Relaxed structures from a DFT study of these cases:
- a 2-atom Nb cluster on α-cristobalite SiO2(101) with 2.4 OSiMe3 and 2.4 OH per nm²
- a single Nb adatom on α-cristobalite SiO2(101) with 2.4 OSiMe3 and 2.4 OH per nm²
- a 3-atom Nb cluster on α-cristobalite SiO2(101) with 2.4 OSiMe3 and 2.4 OH per nm²
- a 4-atom Nb cluster on α-cristobalite SiO2(101) with 2.4 OSiMe3 and 2.4 OH per nm²
- a 5-atom Nb cluster on α-cristobalite SiO2(101) with 2.4 OSiMe3 and 2.4 OH per nm²
- a 6-atom Nb cluster on α-cristobalite SiO2(101) with 2.4 OSiMe3 and 2.4 OH per nm²

They can include metastable forms and reference structures, such as a clean host or a free molecule. Learned potentials proposed many of the starting structures, and made any amorphous part.

A slab (C12H48Nb2O64Si36, net moment 2 μB), relaxed in rev-vdW-DF2 with the first 40 atoms held:
162
Lattice="12.8567 0 0 -2.0524 12.6918 0 0 0 30.6" pbc="T T F"
H 7.08 2.814 2
H 3.353 5.987 2
H -0.375 9.16 2
H 8.755 12.333 2
H 1.73 0.184 2.474
H 10.859 3.357 2.474
H 7.132 6.53 2.474
H 3.405 9.703 2.474
O 5.86 1.102 3.332
O 2.133 4.275 3.332
O 11.262 7.448 3.332
O 7.535 10.621 3.332
Si 6.589 2.542 3.355
Si 2.862 5.715 3.355
Si -0.866 8.888 3.355
Si 8.264 12.061 3.355
Si 2.254 0.294 3.843
O 9.266 0.518 3.774
Si 11.383 3.467 3.843
O 5.539 3.691 3.774
Si 7.656 6.64 3.843
O 1.812 6.864 3.774
Si 3.929 9.813 3.843
O 10.942 10.037 3.774
O 0 2.816 3.898
O 9.129 5.989 3.898
O 5.402 9.162 3.898
O 1.675 12.335 3.898
Si 5.232 0.017 4.345
O 2.383 1.84 4.29
Si 1.505 3.19 4.345
O 11.512 5.013 4.29
Si 10.634 6.363 4.345
O 7.785 8.186 4.29
Si 6.907 9.536 4.345
O 4.058 11.358 4.29
O 7.806 2.577 4.414
O 4.078 5.75 4.414
O 0.351 8.923 4.414
O 9.48 12.096 4.414
Si 9.105 1.719 4.849
O 10.419 2.672 4.893
Si 5.379 4.889 4.867
O 6.689 5.849 4.891
Si 1.649 8.063 4.86
O 2.964 9.016 4.891
Si 10.777 11.227 4.865
O -0.773 12.194 4.897
O 5.259 0.642 5.846
O 10.694 7.018 5.838
O 1.543 3.811 5.854
O 6.936 10.176 5.853
O 8.877 1.094 6.324
O 1.411 7.466 6.347
O 10.572 10.573 6.348
O 5.189 4.295 6.366
O 9.521 5.206 7.294
O 5.784 8.338 7.309
O 2.009 11.521 7.338
Si 4.765 0.293 7.357
O 0.406 2.042 7.439
Si 1.096 3.514 7.386
Si 10.222 6.669 7.352
Si 6.451 9.818 7.365
O 11.079 0.546 7.714
O 3.606 6.894 7.715
Si 9.592 1.212 7.773
O 3.686 1.411 7.829
O 7.369 3.769 7.832
Si 5.867 4.383 7.846
Si 2.132 7.576 7.801
Si -1.601 10.674 7.818
O -0.002 4.599 7.879
O 9.144 7.779 7.855
O -0.127 10.011 7.857
O 5.355 10.886 7.916
O 9.773 2.754 8.245
Si 12.544 0.894 8.306
Si 8.886 4.112 8.319
Si 5.069 7.276 8.315
O 2.311 9.111 8.304
O -1.448 12.241 8.254
O 6.037 0.375 8.365
O 2.353 3.59 8.408
O 5.974 5.925 8.376
O 11.465 6.739 8.393
O 7.694 9.881 8.415
Si 1.368 10.448 8.392
O 8.674 0.394 8.814
Si 3.594 2.638 8.892
O 4.958 3.529 8.876
Si -0.121 5.857 8.908
O 1.226 6.769 8.872
Si 8.944 8.98 8.932
O 10.279 9.962 8.939
Si 5.255 12.197 8.887
O 4.987 7.845 9.845
O 12.388 1.265 9.917
O 8.982 4.619 9.865
O 1.383 11.018 9.904
H 4.483 8.665 9.991
H 8.368 5.311 10.163
H 0.011 2.01 10.331
O 3.336 2.084 10.383
O -0.31 5.354 10.431
O 8.715 8.422 10.423
H 0.528 11.267 10.373
O 5.085 11.806 10.446
H 7.554 2.303 10.676
H -0.129 8.433 10.829
H 6.661 6.115 10.944
Nb 10.401 11.752 10.927
H 5.874 1.845 11.04
H 10.992 8.067 11.008
H 6.272 9.881 11.207
H 9.797 0.822 11.311
H 3.641 5.075 11.271
C 6.903 1.826 11.424
H 0.769 3.47 11.406
C -0.884 7.97 11.486
Si 7.481 0.083 11.789
H 5.085 4.166 11.768
Si 3.105 2.712 11.922
Si -0.388 6.214 11.881
C 7.237 6.35 11.852
Si 7.908 8.1 11.868
C 4.023 4.341 11.998
H 8.007 5.585 12.033
H 2.031 6.755 11.996
H 7.769 11.858 11.993
C 9.34 0.157 12.061
C 6.516 9.315 12.114
H 0.84 1.811 12.156
C 1.256 2.838 12.168
H 6.948 2.447 12.334
H -0.902 8.562 12.42
H 5.603 8.795 12.439
H 10.273 5.205 12.454
Nb -1.191 11.382 12.539
H 6.523 6.268 12.689
C 1.286 6.354 12.701
C 11.26 5.253 12.935
H 6.795 10.033 12.897
H 3.418 0.492 12.981
H 3.964 4.797 12.998
H 3.465 11.823 12.959
H 9.58 0.561 13.057
H 11.614 4.218 13.059
H 1.67 5.414 13.113
C 3.752 1.521 13.201
H 1.002 3.259 13.152
C 4.515 12.011 13.228
H 4.845 1.522 13.274
H 9.887 7.539 13.32
C 9.081 8.281 13.307
H 9.528 9.291 13.309
H 1.198 7.076 13.53
H 4.96 11.055 13.532
H 11.145 5.692 13.938
H 4.527 12.681 14.101
H 3.345 1.79 14.189
H 8.5 8.168 14.237

A slab (C12H48Nb3O64Si36, net moment 1 μB), relaxed in r2SCAN+rVV10 with the first 40 atoms held:
163
Lattice="12.8567 0 0 -2.0524 12.6918 0 0 0 30.6" pbc="T T F"
H 7.08 2.814 2
H 3.353 5.987 2
H -0.375 9.16 2
H 8.755 12.333 2
H 1.73 0.184 2.474
H 10.859 3.357 2.474
H 7.132 6.53 2.474
H 3.405 9.703 2.474
O 5.86 1.102 3.332
O 2.133 4.275 3.332
O 11.262 7.448 3.332
O 7.535 10.621 3.332
Si 6.589 2.542 3.355
Si 2.862 5.715 3.355
Si -0.866 8.888 3.355
Si 8.264 12.061 3.355
Si 2.254 0.294 3.843
O 9.266 0.518 3.774
Si 11.383 3.467 3.843
O 5.539 3.691 3.774
Si 7.656 6.64 3.843
O 1.812 6.864 3.774
Si 3.929 9.813 3.843
O 10.942 10.037 3.774
O 0 2.816 3.898
O 9.129 5.989 3.898
O 5.402 9.162 3.898
O 1.675 12.335 3.898
Si 5.232 0.017 4.345
O 2.383 1.84 4.29
Si 1.505 3.19 4.345
O 11.512 5.013 4.29
Si 10.634 6.363 4.345
O 7.785 8.186 4.29
Si 6.907 9.536 4.345
O 4.058 11.358 4.29
O 7.806 2.577 4.414
O 4.078 5.75 4.414
O 0.351 8.923 4.414
O 9.48 12.096 4.414
Si 9.107 1.727 4.833
Si 5.376 4.893 4.847
Si 1.648 8.061 4.842
O 10.414 2.672 4.866
O 6.682 5.845 4.865
O 2.949 9.021 4.869
Si 10.775 11.235 4.852
O -0.771 12.184 4.868
O 1.563 3.813 5.837
O 10.705 7.009 5.82
O 5.266 0.596 5.857
O 6.909 10.162 5.853
O 8.891 1.155 6.319
O 5.177 4.297 6.331
O 1.44 7.421 6.306
O 10.54 10.65 6.34
O 0.455 1.919 7.249
O 9.487 5.136 7.167
O 5.694 8.34 7.241
Si 1.086 3.407 7.324
Si 10.186 6.591 7.286
Si 4.762 0.275 7.356
Si 6.43 9.771 7.353
O 1.979 11.523 7.368
O 11.062 0.639 7.738
Si 9.58 1.26 7.77
O 3.721 1.407 7.821
O 7.318 3.771 7.803
O -0.054 4.439 7.826
Si 5.832 4.407 7.806
O 3.573 6.904 7.816
Si 2.081 7.503 7.785
O 9.092 7.664 7.777
O -0.215 10.071 7.811
Si -1.704 10.703 7.836
O 5.391 10.858 7.971
Si 12.552 0.942 8.296
O 9.674 2.776 8.326
Si 8.821 4.149 8.266
O 5.962 5.944 8.292
O 11.414 6.594 8.329
Si 5.065 7.295 8.317
O 2.146 9.051 8.253
Si 1.281 10.408 8.295
O 6.008 0.3 8.39
O 2.304 3.504 8.379
O 7.67 9.753 8.386
O -1.589 12.219 8.38
O 8.645 0.395 8.749
O 4.904 3.573 8.822
Si -0.177 5.713 8.815
O 1.153 6.636 8.776
O 10.241 9.821 8.831
Si 3.586 2.637 8.865
Si 8.936 8.863 8.853
Si 5.268 12.187 8.877
O 8.897 4.809 9.747
O 12.549 1.584 9.783
O 5.142 7.888 9.811
O 1.269 11.012 9.83
H 12.262 2.495 9.902
H 8.488 5.67 9.889
H 4.509 8.615 10.149
H 7.502 2.409 10.245
O -0.382 5.191 10.325
O 8.745 8.205 10.302
O 3.398 2.082 10.354
H -0.198 8.178 10.524
O 5.163 11.964 10.513
H 0.846 10.512 10.567
H 10.936 7.938 10.839
H 8.104 12.345 10.837
H 6.47 9.885 10.932
H 10.081 1.396 11.029
Nb 3.248 10.723 10.975
H 6.049 1.942 11.117
C 7.134 2.029 11.199
H 6.455 6.386 11.2
H 3.677 5.008 11.252
C -0.927 7.831 11.264
C 9.764 0.449 11.471
Si 7.906 0.395 11.634
H 0.868 3.408 11.592
Si -0.494 6.089 11.731
H 1.924 6.321 11.701
H 5.127 4.178 11.8
Si 8.028 8.205 11.812
Si 3.204 2.646 11.904
C 6.926 9.68 11.899
H 7.362 2.783 11.957
C 4.059 4.303 11.997
C 7.15 6.577 12.018
Nb 3.031 8.4 12.046
H 0.941 1.728 12.12
H 7.845 5.737 12.102
H -0.829 8.495 12.125
H 7.508 10.553 12.202
C 1.382 2.717 12.262
H 10.169 5.137 12.333
H 10.241 0.362 12.45
C 1.194 6.203 12.523
H 6.103 9.544 12.607
H 3.895 0.405 12.692
C 11.156 5.168 12.8
H 11.5 4.136 12.914
H 6.562 6.603 12.941
H 3.954 4.765 12.982
H 9.894 9.297 13.031
C 4.001 1.434 13.069
H 1.513 5.343 13.108
H 5.064 1.632 13.206
H 1.203 7.096 13.169
H 9.982 7.544 13.244
C 9.301 8.389 13.157
Nb 2.66 10.319 13.18
H 1.195 3.029 13.292
C 5.401 12.591 13.365
H 4.32 12.535 13.526
H 5.837 11.633 13.649
H 11.059 5.599 13.798
H 7.854 0.668 14.037
H 3.527 1.469 14.053
H 8.761 8.479 14.105

A slab (C12H48Nb3O64Si36, net moment 1 μB), relaxed in r2SCAN+rVV10 with the first 40 atoms held:
163
Lattice="12.8567 0 0 -2.0524 12.6918 0 0 0 30.6" pbc="T T F"
H 7.08 2.814 2
H 3.353 5.987 2
H -0.375 9.16 2
H 8.755 12.333 2
H 1.73 0.184 2.474
H 10.859 3.357 2.474
H 7.132 6.53 2.474
H 3.405 9.703 2.474
O 5.86 1.102 3.332
O 2.133 4.275 3.332
O 11.262 7.448 3.332
O 7.535 10.621 3.332
Si 6.589 2.542 3.355
Si 2.862 5.715 3.355
Si -0.866 8.888 3.355
Si 8.264 12.061 3.355
Si 2.254 0.294 3.843
O 9.266 0.518 3.774
Si 11.383 3.467 3.843
O 5.539 3.691 3.774
Si 7.656 6.64 3.843
O 1.812 6.864 3.774
Si 3.929 9.813 3.843
O 10.942 10.037 3.774
O 0 2.816 3.898
O 9.129 5.989 3.898
O 5.402 9.162 3.898
O 1.675 12.335 3.898
Si 5.232 0.017 4.345
O 2.383 1.84 4.29
Si 1.505 3.19 4.345
O 11.512 5.013 4.29
Si 10.634 6.363 4.345
O 7.785 8.186 4.29
Si 6.907 9.536 4.345
O 4.058 11.358 4.29
O 7.806 2.577 4.414
O 4.078 5.75 4.414
O 0.351 8.923 4.414
O 9.48 12.096 4.414
Si 9.102 1.722 4.841
Si 5.376 4.893 4.845
Si 1.647 8.069 4.835
O 10.41 2.671 4.866
O 6.682 5.845 4.866
O 2.958 9.011 4.867
Si 10.781 11.234 4.861
O -0.775 12.193 4.865
O 5.271 0.632 5.838
O 1.525 3.803 5.846
O 10.67 6.995 5.832
O 6.959 10.167 5.832
O 8.875 1.143 6.327
O 5.173 4.308 6.333
O 1.39 7.481 6.311
O 10.629 10.643 6.364
O 5.838 8.262 7.22
O 2.073 11.44 7.239
Si 4.797 0.217 7.328
O 0.438 1.919 7.305
Si 1.095 3.394 7.349
O 9.573 5.109 7.274
Si 10.228 6.586 7.326
Si 6.478 9.742 7.31
O 3.6 6.925 7.615
O 11.053 0.608 7.712
Si 2.114 7.538 7.747
Si 9.554 1.192 7.787
O 7.344 3.8 7.759
Si 5.837 4.367 7.803
O 5.364 10.778 7.844
O 3.717 1.293 7.853
O -0.012 4.429 7.923
O 9.13 7.634 7.878
Si -1.626 10.709 7.871
O -0.125 10.118 7.951
Si 5.057 7.261 8.226
O 6.066 0.26 8.329
Si 12.518 0.926 8.322
O 2.363 3.466 8.342
Si 8.833 4.101 8.306
O 11.503 6.641 8.312
O 2.218 9.044 8.324
O 7.721 9.797 8.337
O 9.636 2.702 8.374
O 5.894 5.888 8.368
Si 1.413 10.459 8.353
O -1.588 12.224 8.426
O 8.668 0.273 8.767
Si 3.61 2.56 8.845
O 4.957 3.455 8.791
Si -0.106 5.758 8.837
O 1.251 6.631 8.759
Si 5.271 12.067 8.819
Si 8.957 8.905 8.865
O 10.297 9.816 8.855
O 4.942 7.901 9.712
O 12.444 1.537 9.822
O 8.846 4.71 9.813
H 4.529 8.767 9.8
O 1.617 11.21 9.758
H 12.034 2.398 9.948
H 8.482 5.59 9.944
O 8.651 8.361 10.343
O 5.098 11.557 10.335
O 3.393 2.087 10.362
O -0.317 5.372 10.39
H -0.273 8.478 10.414
H 1.106 11.039 10.597
H 7.492 1.9 10.778
H 5.761 1.584 10.931
H 10.984 8.038 11.059
H 3.989 5.059 11.155
H 0.934 3.702 11.345
H 2.251 6.983 11.273
C -0.804 8.048 11.268
C 6.724 1.47 11.429
H 6.122 9.658 11.543
H 5.31 4.023 11.685
Si -0.117 6.368 11.712
Si 3.196 2.796 11.842
Si 5.077 12.38 11.779
H 7.525 12.622 11.845
C 4.279 4.314 11.899
H 5.756 7.981 11.936
Si 8.191 8.35 11.933
H 0.881 2.103 12.09
C 1.386 3.075 12.113
C 1.671 6.636 12.131
Nb -1.084 10.755 12.1
H 7.649 5.96 12.162
H 9.396 6.197 12.232
H -0.564 8.638 12.206
C 6.413 8.817 12.172
H 9.348 10.51 12.238
H 2.837 11.541 12.214
H 6.718 2.063 12.346
H 2.146 5.744 12.534
C 8.439 6.614 12.543
C 6.761 12.332 12.574
H 3.554 0.543 12.755
H 11.064 4.917 12.831
C 9.273 9.584 12.836
C 3.782 11.478 12.781
H 4.259 4.795 12.88
H 1.725 7.419 12.9
H 4.066 10.426 12.876
H 7.024 11.354 12.973
H 1.198 3.525 13.091
H 10.273 9.187 13.08
C 3.712 1.573 13.157
C 11.84 5.612 13.157
H 6.255 9.097 13.218
H 8.86 0.359 13.396
Nb 0.931 10.378 13.36
H 4.76 1.603 13.453
H 8.395 6.57 13.634
H -0.328 5.06 13.798
H 11.37 6.385 13.771
H 8.845 9.881 13.796
H 3.627 11.895 13.778
Nb -0.134 12.245 13.848
H 3.115 1.745 14.065

A slab (C12H48Nb3O64Si36, net moment 1 μB), relaxed in r2SCAN+rVV10 with the first 40 atoms held:
163
Lattice="12.8567 0 0 -2.0524 12.6918 0 0 0 30.6" pbc="T T F"
H 7.08 2.814 2
H 3.353 5.987 2
H -0.375 9.16 2
H 8.755 12.333 2
H 1.73 0.184 2.474
H 10.859 3.357 2.474
H 7.132 6.53 2.474
H 3.405 9.703 2.474
O 5.86 1.102 3.332
O 2.133 4.275 3.332
O 11.262 7.448 3.332
O 7.535 10.621 3.332
Si 6.589 2.542 3.355
Si 2.862 5.715 3.355
Si -0.866 8.888 3.355
Si 8.264 12.061 3.355
Si 2.254 0.294 3.843
O 9.266 0.518 3.774
Si 11.383 3.467 3.843
O 5.539 3.691 3.774
Si 7.656 6.64 3.843
O 1.812 6.864 3.774
Si 3.929 9.813 3.843
O 10.942 10.037 3.774
O 0 2.816 3.898
O 9.129 5.989 3.898
O 5.402 9.162 3.898
O 1.675 12.335 3.898
Si 5.232 0.017 4.345
O 2.383 1.84 4.29
Si 1.505 3.19 4.345
O 11.512 5.013 4.29
Si 10.634 6.363 4.345
O 7.785 8.186 4.29
Si 6.907 9.536 4.345
O 4.058 11.358 4.29
O 7.806 2.577 4.414
O 4.078 5.75 4.414
O 0.351 8.923 4.414
O 9.48 12.096 4.414
Si 9.106 1.727 4.832
Si 5.376 4.893 4.847
Si 1.648 8.061 4.841
O 10.414 2.672 4.865
O 6.682 5.845 4.864
O 2.949 9.021 4.868
Si 10.775 11.235 4.852
O -0.771 12.184 4.867
O 1.565 3.81 5.838
O 10.703 7.008 5.82
O 5.267 0.6 5.855
O 6.907 10.161 5.853
O 8.889 1.156 6.319
O 5.177 4.299 6.331
O 1.442 7.42 6.305
O 10.54 10.652 6.339
O 9.475 5.143 7.17
O 5.684 8.347 7.249
O 0.44 1.928 7.252
Si 1.079 3.411 7.324
Si 10.178 6.596 7.285
Si 4.757 0.281 7.352
Si 6.424 9.776 7.354
O 1.971 11.531 7.359
O 11.052 0.638 7.745
Si 9.572 1.263 7.772
O 3.718 1.415 7.814
O 7.311 3.772 7.813
Si 5.826 4.412 7.808
O -0.055 4.454 7.815
O 3.567 6.906 7.831
Si 2.077 7.51 7.786
O 9.089 7.675 7.77
O -0.219 10.077 7.818
Si -1.709 10.708 7.836
O 5.388 10.868 7.967
O 2.145 9.06 8.245
Si 12.543 0.946 8.299
O 9.673 2.782 8.322
Si 8.815 4.151 8.268
O 5.957 5.948 8.293
O 11.404 6.6 8.331
Si 5.061 7.3 8.326
Si 1.279 10.416 8.29
O 5.998 0.302 8.391
O 2.292 3.504 8.384
O 7.664 9.759 8.388
O -1.593 12.225 8.38
O 8.634 0.406 8.754
O 4.892 3.584 8.823
Si -0.183 5.722 8.811
O 1.142 6.652 8.778
O 10.236 9.828 8.831
Si 3.579 2.641 8.863
Si 8.931 8.869 8.851
Si 5.26 12.192 8.877
O 12.54 1.586 9.786
O 8.896 4.807 9.751
O 5.141 7.889 9.821
O 1.281 11.021 9.824
H 12.246 2.495 9.905
H 8.469 5.658 9.899
H 4.51 8.63 10.166
H 7.498 2.406 10.257
O -0.387 5.192 10.318
O 8.743 8.207 10.299
O 3.396 2.082 10.351
H -0.203 8.184 10.544
O 5.151 11.961 10.51
H 0.835 10.536 10.555
H 10.926 7.928 10.836
H 6.505 9.908 10.91
H 8.094 12.331 10.858
H 10.067 1.385 11.033
Nb 3.25 10.667 10.976
H 6.039 1.942 11.12
C 7.124 2.025 11.208
H 6.462 6.369 11.183
H 3.706 4.991 11.27
C -0.94 7.825 11.271
C 9.75 0.441 11.482
Si 7.89 0.386 11.637
H 0.872 3.42 11.58
Si -0.499 6.083 11.727
H 1.917 6.278 11.665
Si 8.021 8.202 11.804
Si 3.197 2.632 11.905
H 5.135 4.15 11.851
C 6.917 9.677 11.891
H 7.352 2.775 11.97
C 4.064 4.282 12.022
C 7.147 6.57 12.008
Nb 3.05 8.316 12
H 0.923 1.738 12.1
H 7.845 5.735 12.108
H -0.856 8.481 12.139
H 7.487 10.54 12.242
C 1.374 2.721 12.251
H 10.17 5.129 12.336
H 10.222 0.364 12.464
C 1.199 6.203 12.503
H 6.062 9.524 12.559
H 3.87 0.379 12.676
C 11.159 5.156 12.8
H 11.502 4.124 12.909
H 6.548 6.6 12.924
H 3.939 4.742 13.006
H 9.882 9.29 13.033
C 3.975 1.403 13.064
H 1.514 5.363 13.119
H 1.22 7.124 13.113
Nb 2.633 10.233 13.149
H 5.037 1.596 13.216
C 9.286 8.384 13.158
H 1.182 3.031 13.282
H 9.964 7.537 13.25
C 5.375 12.573 13.363
H 4.294 12.523 13.515
H 5.8 11.609 13.641
H 11.066 5.585 13.799
H 7.83 0.641 14.044
H 3.49 1.429 14.043
H 8.74 8.477 14.102

A slab (C12H48Nb3O64Si36, net moment 1 μB), relaxed in r2SCAN+rVV10 with the first 40 atoms held:
163
Lattice="12.8567 0 0 -2.0524 12.6918 0 0 0 30.6" pbc="T T F"
H 7.08 2.814 2
H 3.353 5.987 2
H -0.375 9.16 2
H 8.755 12.333 2
H 1.73 0.184 2.474
H 10.859 3.357 2.474
H 7.132 6.53 2.474
H 3.405 9.703 2.474
O 5.86 1.102 3.332
O 2.133 4.275 3.332
O 11.262 7.448 3.332
O 7.535 10.621 3.332
Si 6.589 2.542 3.355
Si 2.862 5.715 3.355
Si -0.866 8.888 3.355
Si 8.264 12.061 3.355
Si 2.254 0.294 3.843
O 9.266 0.518 3.774
Si 11.383 3.467 3.843
O 5.539 3.691 3.774
Si 7.656 6.64 3.843
O 1.812 6.864 3.774
Si 3.929 9.813 3.843
O 10.942 10.037 3.774
O 0 2.816 3.898
O 9.129 5.989 3.898
O 5.402 9.162 3.898
O 1.675 12.335 3.898
Si 5.232 0.017 4.345
O 2.383 1.84 4.29
Si 1.505 3.19 4.345
O 11.512 5.013 4.29
Si 10.634 6.363 4.345
O 7.785 8.186 4.29
Si 6.907 9.536 4.345
O 4.058 11.358 4.29
O 7.806 2.577 4.414
O 4.078 5.75 4.414
O 0.351 8.923 4.414
O 9.48 12.096 4.414
Si 9.103 1.723 4.833
Si 5.378 4.893 4.847
Si 1.648 8.068 4.842
O 10.411 2.671 4.867
O 6.681 5.848 4.864
O 2.956 9.016 4.865
Si 10.776 11.231 4.852
O -0.779 12.192 4.869
O 5.245 0.621 5.843
O 1.55 3.822 5.837
O 10.707 7.002 5.825
O 6.923 10.174 5.838
O 8.881 1.129 6.311
O 5.197 4.307 6.338
O 1.429 7.482 6.326
O 10.582 10.598 6.331
O 9.546 5.152 7.238
O 0.441 1.987 7.315
Si 1.116 3.456 7.346
Si 10.231 6.614 7.313
O 5.791 8.328 7.279
Si 6.465 9.794 7.34
Si 4.801 0.268 7.358
O 2.074 11.495 7.375
O 11.085 0.595 7.663
Si 9.598 1.215 7.749
O 3.603 6.929 7.712
O 7.362 3.794 7.796
Si 5.861 4.39 7.809
Si 2.121 7.569 7.781
O 9.143 7.699 7.805
O -0.121 10.069 7.818
Si -1.605 10.687 7.802
O 3.736 1.365 7.868
O 0.006 4.497 7.89
O 5.394 10.848 7.931
Si 12.558 0.9 8.239
O 6.101 0.354 8.314
O 9.724 2.739 8.278
Si 8.871 4.112 8.278
O 5.951 5.923 8.338
O 11.474 6.655 8.339
Si 5.073 7.278 8.281
O 2.246 9.083 8.327
O 7.735 9.832 8.338
O -1.505 12.234 8.256
O 2.366 3.519 8.358
Si 1.359 10.448 8.391
O 8.714 0.352 8.772
O 4.959 3.526 8.817
O 1.221 6.7 8.796
Si 8.964 8.924 8.841
Si 3.618 2.621 8.876
Si -0.112 5.793 8.853
O 10.324 9.841 8.85
Si 5.296 12.178 8.853
O 12.449 1.491 9.782
O 8.955 4.679 9.795
O 5.026 7.857 9.798
H 12.284 2.439 9.886
O 1.333 11.026 9.887
H 8.398 5.425 10.036
H 4.544 8.675 9.953
O 8.714 8.328 10.31
O 3.389 2.141 10.384
O -0.308 5.323 10.379
H 0.48 11.183 10.375
O 5.113 11.817 10.409
H 7.432 2.223 10.484
H -0.232 8.383 10.594
H 10.94 7.891 10.866
H 5.796 1.811 10.998
H 6.637 6.155 10.992
H 3.719 5.139 11.133
H 6.357 9.928 11.058
C 6.841 1.812 11.308
C -0.923 7.936 11.315
H 9.622 1.084 11.388
Nb 10.471 10.575 11.381
H 0.86 3.543 11.464
H 5.165 4.26 11.625
Si 7.436 0.102 11.734
Nb 11.94 0.207 11.666
Si -0.34 6.229 11.786
H 2.041 6.854 11.767
Si 7.927 8.139 11.774
H 7.777 12.018 11.83
Si 3.207 2.816 11.894
C 4.118 4.442 11.875
C 7.254 6.405 11.858
H 8.029 5.647 11.996
C 6.577 9.392 11.979
C 9.285 0.277 12.053
H 0.976 1.922 12.211
H 6.953 2.497 12.154
C 1.384 2.952 12.216
H -0.941 8.591 12.203
H 5.652 8.919 12.318
H 10.366 5.247 12.479
C 1.353 6.451 12.514
H 6.594 6.336 12.728
H 6.88 10.127 12.727
H 4.087 4.939 12.848
Nb -1.081 11.795 12.758
C 11.363 5.319 12.921
H 1.786 5.539 12.919
H 3.458 11.817 12.899
H 3.663 0.644 12.953
H 9.472 0.573 13.091
H 11.724 4.299 13.079
C 3.916 1.684 13.184
H 1.17 3.367 13.203
H 9.909 7.591 13.195
C 9.149 8.37 13.153
H 9.672 9.354 13.214
C 4.496 12.021 13.167
H 4.997 1.763 13.286
H 1.287 7.184 13.325
H 4.959 11.08 13.461
H 11.276 5.798 13.899
H 4.495 12.683 14.036
H 8.577 8.324 14.087
H 3.465 1.909 14.155

A slab (C12H48Nb3O64Si36, net moment 1 μB), relaxed in r2SCAN+rVV10 with the first 40 atoms held:
163
Lattice="12.8567 0 0 -2.0524 12.6918 0 0 0 30.6" pbc="T T F"
H 7.08 2.814 2
H 3.353 5.987 2
H -0.375 9.16 2
H 8.755 12.333 2
H 1.73 0.184 2.474
H 10.859 3.357 2.474
H 7.132 6.53 2.474
H 3.405 9.703 2.474
O 5.86 1.102 3.332
O 2.133 4.275 3.332
O 11.262 7.448 3.332
O 7.535 10.621 3.332
Si 6.589 2.542 3.355
Si 2.862 5.715 3.355
Si -0.866 8.888 3.355
Si 8.264 12.061 3.355
Si 2.254 0.294 3.843
O 9.266 0.518 3.774
Si 11.383 3.467 3.843
O 5.539 3.691 3.774
Si 7.656 6.64 3.843
O 1.812 6.864 3.774
Si 3.929 9.813 3.843
O 10.942 10.037 3.774
O 0 2.816 3.898
O 9.129 5.989 3.898
O 5.402 9.162 3.898
O 1.675 12.335 3.898
Si 5.232 0.017 4.345
O 2.383 1.84 4.29
Si 1.505 3.19 4.345
O 11.512 5.013 4.29
Si 10.634 6.363 4.345
O 7.785 8.186 4.29
Si 6.907 9.536 4.345
O 4.058 11.358 4.29
O 7.806 2.577 4.414
O 4.078 5.75 4.414
O 0.351 8.923 4.414
O 9.48 12.096 4.414
Si 9.11 1.721 4.838
Si 10.776 11.242 4.829
O 10.405 2.682 4.863
Si 5.375 4.886 4.863
O 6.677 5.846 4.863
Si 1.651 8.065 4.857
O 2.953 9.021 4.867
O -0.771 12.185 4.869
O 5.312 0.578 5.848
O 1.52 3.891 5.796
O 10.623 7.032 5.821
O 6.914 10.152 5.844
O 8.977 1.087 6.314
O 10.508 10.65 6.304
O 5.195 4.285 6.351
O 1.456 7.532 6.375
O 0.235 2.132 7.178
O 9.254 5.317 7.221
Si 4.685 0.397 7.32
Si 0.967 3.583 7.278
Si 10.026 6.737 7.291
O 5.573 8.459 7.327
Si 6.323 9.893 7.325
O 1.834 11.668 7.398
O 3.673 1.617 7.538
O -0.117 4.698 7.723
O 5.309 11.084 7.735
Si 9.541 1.321 7.807
O 9.01 7.896 7.78
O -0.279 10.116 7.838
Si -1.738 10.804 7.778
Si 5.709 4.429 7.887
Si 1.983 7.653 7.903
O 11.027 0.705 8.036
O 7.205 3.821 8.042
O 9.65 2.891 8.149
O 3.458 7.042 8.053
O -1.484 12.364 8.173
Si 12.588 1.087 8.296
O 2.179 3.632 8.321
Si 8.741 4.222 8.302
O 5.832 5.998 8.266
Si 1.191 10.54 8.337
O 5.868 0.407 8.426
O 11.234 6.73 8.36
Si 5 7.373 8.392
O 2.08 9.207 8.396
O 7.516 9.924 8.42
O 8.505 0.573 8.793
Si 3.404 2.655 8.782
Si -0.328 5.874 8.811
O 10.121 10.084 8.81
Si 5.157 12.284 8.817
O 4.719 3.628 8.874
O 0.963 6.849 8.864
Si 8.835 9.098 8.853
O 0.116 1.641 9.762
O 8.933 4.81 9.805
O 5.095 7.967 9.901
O 1.02 11.186 9.869
O 3.034 1.829 10.07
H 9.846 5.009 10.05
O -0.694 5.306 10.27
H 5.978 8.07 10.269
O 5.032 11.718 10.319
O 8.604 8.602 10.369
Nb 1.728 0.255 10.561
H 1.453 10.753 10.613
H 9.745 0.078 10.676
H 11.043 2.73 10.796
H 11.599 7.503 10.929
H 8.131 11.041 10.875
H -1.441 9.268 10.953
H 1.692 3.332 11.061
H 10.88 11.572 11.101
Nb 11.892 0.575 11.287
C 7.688 11.907 11.363
C 11.211 8.343 11.499
Si -0.388 4.543 11.714
H 2.008 4.952 11.706
Si 5.863 11.706 11.75
H 5.056 1.931 11.806
C 11.225 3.138 11.801
C 1.385 4.057 11.811
H 8.874 5.792 11.847
Si 9.38 8.27 11.816
H 7.723 1.419 12.206
H 10.259 3.451 12.202
H 6.134 9.29 12.166
H 2.976 11.419 12.267
H 8.207 12.113 12.328
C 8.643 6.676 12.436
H 7.553 6.779 12.428
H -1.101 8.396 12.444
H 4.47 9.786 12.447
H 11.631 2.378 12.519
H 3.757 2.861 12.514
C 5.51 10.082 12.582
Si 3.283 0.442 12.734
C 4.376 1.975 12.658
Nb -1.339 12.491 12.704
C 7.525 0.507 12.777
H 1.59 3.621 12.792
H 9.513 10.487 12.948
H 6.496 0.551 13.12
C 2.338 11.635 13.13
C -0.727 5.653 13.168
H 11.123 6.066 13.183
H -0.011 6.475 13.223
C 9.046 9.517 13.157
H 1.723 10.749 13.317
H 7.994 9.677 13.388
H 8.934 6.497 13.474
H 4.961 2.102 13.574
H 8.18 0.519 13.653
H 5.708 10.134 13.655
H 2.999 11.766 13.994
H -0.602 5.048 14.072
H 9.519 9.118 14.062
C 2.296 0.73 14.414
H 1.235 1.091 14.378
H 2.788 1.566 14.919
H 0.268 12.566 15.097
